1. MoBa3O6 [Fm-3m]: PBE theoretical minimum direct band gap 2.11 eV
2. MoLa3N5 [I4/mcm]: r2SCAN+rVV10 average volume per atom 15.5 Å³ per atom
3. BiRbS2 [R-3m]: PBE density 5.05 g/cm^3, decomposition energy (negative if stable) -59 meV/atom, atomisation energy per atom 3.14 eV per atom
4. Ta2ThZnO8 [P2]: r2SCAN E_form -3.09 eV per atom